DFT results

r2SCAN, from the Fermi surface predicts that Li₆Au₃Tl (space group #11) has a mean plasma energy ħω_p of 3.63 eV. r2SCAN, from the Fermi surface gives InHf3N2 (space group P63/mmc) a mean plasma energy ħω_p of 2.96 eV. r2SCAN+rVV10, from the Fermi surface predicts that HfTaSe₄ (space group #12) has a mean plasma energy ħω_p of 3.49 eV. r2SCAN, from the Fermi surface gives Y₂Se (space group #166) a mean plasma energy ħω_p of 2.16 eV. r2SCAN, from the Fermi surface gives Sc₄PtAl (space group #216) a mean plasma energy ħω_p of 1.30 eV. r2SCAN, from the Fermi surface gives Nb3S4 (space group P63/m) a mean plasma energy ħω_p of 1.72 eV. r2SCAN, from the Fermi surface predicts that Pt₅ZnAs (space group #123) has a mean plasma energy ħω_p of 4.22 eV. r2SCAN, from the Fermi surface gives Sr₄RuPd (space group #15) a mean plasma energy ħω_p of 2.13 eV. r2SCAN, from the Fermi surface predicts that Sr3As4O12 (space group Im-3m) has a mean plasma energy ħω_p of 3.63 eV. r2SCAN, from the Fermi surface predicts that Zr₃Te (space group #82) has a mean plasma energy ħω_p of 1.36 eV. r2SCAN, from the Fermi surface gives Hf4C3Sb (space group P63/mmc) a mean plasma energy ħω_p of 4.30 eV. r2SCAN, from the Fermi surface gives Pd3Se4 (space group C2/m) a mean plasma energy ħω_p of 2.60 eV. r2SCAN, from the Fermi surface gives PbTa₃S₆ (space group #193) a mean plasma energy ħω_p of 2.28 eV. r2SCAN, from the Fermi surface gives Ba₈O₇ (space group #225) a mean plasma energy ħω_p of 2.46 eV. r2SCAN+rVV10, from the Fermi surface predicts that Sr₂Au₂Sn (space group #71) has a mean plasma energy ħω_p of 3.66 eV. r2SCAN, from the Fermi surface gives Ti₃Ag (space group #129) a mean plasma energy ħω_p of 3.60 eV. r2SCAN, from the Fermi surface predicts that L12 TiIr3 (space group Pm-3m) has a mean plasma energy ħω_p of 5.88 eV. r2SCAN, from the Fermi surface gives AuPb3 (space group I-42m) a mean plasma energy ħω_p of 3.88 eV. r2SCAN, from the Fermi surface predicts that Zr₄CuAl (space group #97) has a mean plasma energy ħω_p of 2.22 eV. r2SCAN, from the Fermi surface predicts that L12 ScPt3 (space group Pm-3m) has a mean plasma energy ħω_p of 4.93 eV. r2SCAN+rVV10, from the Fermi surface predicts that InGe₂SbTe₅ (space group #156) has a mean plasma energy ħω_p of 1.59 eV. r2SCAN+rVV10, from the Fermi surface predicts that HfIr₂ (space group #141) has a mean plasma energy ħω_p of 4.81 eV. r2SCAN, from the Fermi surface gives ScHfSb (space group #129) a mean plasma energy ħω_p of 3.44 eV. r2SCAN+rVV10, from the Fermi surface gives MnIr₅ (space group #10) a mean plasma energy ħω_p of 5.43 eV.